[DFT-r2SCAN] ZnV2Te2O10 (P-1, No. 2): effective hole mass along a direction 22 degrees from the crystallographic b axis = 0.70 m_e, effective mass of holes at 17° to the c-axis = 3.0 m_e, hole eff. mass (6° from bc-plane normal) = 7.7 m_e